Calculated properties

## CoSb3 [Im-3]
r²SCAN results
density ρ: 7.59 g/cm^3
decomposition energy (negative if stable): -74 meV atom⁻¹
energy of cohesion: 3.23 eV atom⁻¹
measured: density = 7.64 g/cm³ (skutterudite)

## rhombohedral cesium barium iodide Cs₄BaI₆ [No. 167]
r²SCAN results
density ρ: 3.91 g/cm^3
decomposition energy (negative if stable): 9 meV atom⁻¹
energy of cohesion: 2.98 eV atom⁻¹